formula & system & method & remark & result \\
\hline
a-HfO$_2$ (6.7 OH/nm²) & reaction O-[C4H12NSi]* + Hf(OtBu)4 → O-Hf(OtBu)3* + [C4H12NSi]OtBu (Hf(OtBu)4 = tetrakis(tert-butoxo)hafnium) at a full inhibitor layer of bis(dimethylamino)dimethylsilane (bound by SiMe2(NMe2)2 + H* → SiC4H12N* + C2H7N; 1.7 per nm²), A = 1.19 nm² per cell & optB88-vdW//r2SCAN+rVV10 & not checked against measurements; from a constrained structure, not a true saddle; one patch of a glass that a learned potential made & apparent activation energy relative to the separated reactants 1.00 eV \\
model of the native oxide film on cobalt, wurtzite CoO(0001) with bridging OH at a surface density of 5.7 nm⁻² & reaction [C4H9S]* + Ru(EtCp)2 → EtCp* + [C4H9S]Ru(EtCp) (Ru(EtCp)2 = bis(ethylcyclopentadienyl)ruthenium) at a full inhibitor layer of butanethiol (bound by BuSH + OH* → C4H9S* + H2O; 5.7 per nm²), less one molecule per cell,, A = 1.40 nm² per cell & rev-vdW-DF2//r2SCAN+rVV10 & not checked against measurements; from a constrained structure, not a true saddle; its electronic state is in doubt; this method nearly closes the oxide's gap & apparent activation energy relative to the separated reactants 5.95 eV; energy barrier with respect to the adsorbed state 6.47 eV \\
a-Si$_3$N$_4$ with 4.3 NH$_2$/nm² and 4.3 NH/nm² & reaction [C8H17O3P]H* + MoCl5 → [C8H17O3P]MoCl4* + HCl at a full inhibitor layer of octylphosphonic acid (bound by OctPO3H2 + NH2* → PC8H18O3* + NH3; 4.3 per nm²), A = 1.16 nm² per cell & HSE06-D3(BJ)//r2SCAN+rVV10 & not checked against measurements; from a constrained structure, not a true saddle; its edge-sharing tetrahedra may be unusually reactive; one patch of a glass that a learned potential made; the products lie above the transition state; the slab has a lower form & apparent activation energy relative to the separated reactants 1.66 eV \\
clean TiN(100) surface & reaction [C4H3S]* + Ru(tmm)(CO)3 → [C4H3S]Ru(tmm)(CO)2* + CO (Ru(tmm)(CO)3 = tricarbonyl(trimethylenemethane)ruthenium) at a full inhibitor layer of thiophene (bound by thiophene → C4H3S* + ½ H2; 3.9 per nm²), less one molecule per cell,, A = 1.78 nm² per cell & r2SCAN+rVV10 & not checked against measurements; an unconfirmed saddle & apparent activation energy relative to the separated reactants 0.89 eV; energy barrier with respect to the adsorbed state 2.13 eV \\
glassy Al$_2$O$_3$ & reaction Al-O + H2O → Al-OH + H-O of one molecule with one Al-O bond, bond selected as typical, Al–O distance 1.79 Å, first shell of 4 O for the attacked Al and 3 Al for the leaving O, Al–O–Al angles involving the bond 125°, 134° & PBE0-D3(BJ) on r2SCAN+rVV10 geometries & barely checked against measurements; a learned potential made the glass; other bonds change too; probably about 0.2 eV too low, to judge by coupled cluster on molecules; the search is unsure in glasses with a metal; the attacked bond doesn't fully break & saddle-point energy (isolated molecule + pristine glass taken as zero) 2.11 eV \\
hydroxylated m-ZrO$_2$($\bar{1}$11) surface (4.5 bridging OH/nm²) & reaction [C6H5N]H* + Ru(EtCp)2 → [C6H5N]Ru(EtCp)* + EtCpH (Ru(EtCp)2 = bis(ethylcyclopentadienyl)ruthenium) at a full inhibitor layer of aniline (bound by aniline + OH* → C6H6N* + H2O; 2.3 per nm²), less one molecule per cell,, A = 1.33 nm² per cell & rev-vdW-DF2//r2SCAN+rVV10 & not checked against measurements & apparent activation energy relative to the separated reactants 1.89 eV; energy barrier with respect to the adsorbed state 2.93 eV; E(adsorbed products) − E(separated reactants) 1.31 eV; ΔE$_r$ for non-interacting reactants going to non-interacting products 0.98 eV \\
bare Ru(0001) surface & reaction HfCp2Cl2 → Hf(C5H5)2Cl* + Cl* (HfCp2Cl2 = dichlorobis(cyclopentadienyl)hafnium) at a full inhibitor layer of bis(dimethylamino)dimethylsilane (bound by SiMe2(NMe2)2 → SiC6H17N2* + ½ H2; 1.9 per nm²), less one molecule per cell,, A = 1.57 nm² per cell & rev-vdW-DF2//r2SCAN+rVV10 & not checked against measurements; from a constrained structure, not a true saddle & apparent activation energy relative to the separated reactants -0.32 eV; energy barrier with respect to the adsorbed state 0.72 eV; ΔE‡ shift of the TS level by the inhibitor (inhibited − uninhibited, best site on each) 1.40 eV \\
a-SiO$_2$ (4.1 OH/nm²) & reaction [C2H2N3]* + Hf(NMe2)4 → NMe2* + [C2H2N3]Hf(NMe2)3 (Hf(NMe2)4 = tetrakis(dimethylamido)hafnium) at a full inhibitor layer of 1,2,4-triazole (bound by triazole + OH* → C2H2N3* + H2O; 3.4 per nm²), A = 1.45 nm² per cell & ωB97M-V//r2SCAN+rVV10 & not checked against measurements; from a constrained structure, not a true saddle; one patch of a glass that a learned potential made; the slab has a lower form & apparent activation energy relative to the separated reactants -0.46 eV; energy barrier with respect to the adsorbed state 0.74 eV \\
amorphous SiCN:H dielectric whose H atomic fraction is 39% (represented by Si$_{36}$N$_{22}$C$_{28}$H$_{54}$) & reaction Si-CH3 + H2 → Si-H + CH4 of one molecule with one Si-CH3 bond, at one 1.87 Å Si–C linkage selected for a low-energy saddle point, target Si bonded to 2 N and 2 C, leaving C to 3 H and 1 Si, with Si–C–X angles of 109°, 110° and 114° & r2SCAN on r2SCAN+rVV10 geometries & barely checked against measurements; the glass is a bond-switching model; other bonds change too; probably about 0.2 eV too low, to judge by coupled cluster on molecules & saddle-point energy (isolated molecule + pristine glass taken as zero) 2.66 eV; reaction barrier measured from the molecule's most stable state beside the bond 2.66 eV \\
bare W(110) surface & reaction [C5H7O2]* + HfCp(NMe2)3 → NMe2* + [C5H7O2]Hf(C5H5)(NMe2)2* (HfCp(NMe2)3 = (cyclopentadienyl)tris(dimethylamido)hafnium) at a full inhibitor layer of acetylacetone (enol) (bound by Hacac → C5H7O2* + ½ H2; 2.7 per nm²), A = 1.48 nm² per cell & optB88-vdW//r2SCAN+rVV10 & not checked against measurements; from a constrained structure, not a true saddle & apparent activation energy relative to the separated reactants 3.71 eV; energy barrier with respect to the adsorbed state 4.68 eV \\
bare Mo(110) surface & reaction MoOF4 → MoOF3* + F* at a full inhibitor layer of butanethiol (bound by BuSH → C4H9S* + ½ H2; 5.9 per nm²), A = 1.54 nm² per cell & optB88-vdW//r2SCAN+rVV10 & not checked against measurements; from a constrained structure, not a true saddle; its electronic state is in doubt; the inhibitors move aside, over an unknown barrier; the top may be a constrained point on the way into the layer & apparent activation energy relative to the separated reactants 0.54 eV \\
bare Cu(111) & reaction Hf(NMe2)4 → Hf(NMe2)3* + NMe2* (Hf(NMe2)4 = tetrakis(dimethylamido)hafnium) at a full inhibitor layer of diethyl sulfide (bound by Et2S → C4H9S* + ½ H2; 2.7 per nm²), less one molecule per cell,, 1.48 nm² cell & rev-vdW-DF2//r2SCAN+rVV10 & not checked against measurements; an unconfirmed saddle; the inhibitors move aside, over an unknown barrier & apparent activation energy relative to the separated reactants 0.30 eV; energy barrier with respect to the adsorbed state 1.15 eV \\